Simulation summary

SrPdZnSn2, (100) film, about 9 Å thick (on the ordered crystal's own axes), with Au for the outermost Pd by HSE12s+SOC => calculated E_g 0.00 eV